Simulation summary

At the PBEsol level, NaCuV2O6 [I222] shows a volume of 9.8 Å3/atom.